Calculated properties

high-Σ asymmetric grain boundary in fcc Rh (Σ75, 52.2°, planes (3 -4 0)/(2 -11 10)) with interstitial O, site ranked 2 of 164 by stability with a machine-learned interatomic potential (1 = most stable), 0.92 solute atoms/nm² by RPBE (remark: not checked against measurements; the solute changed the boundary's structure) → segregation energy from its most stable site in bulk Rh (negative if bound) -1.62 eV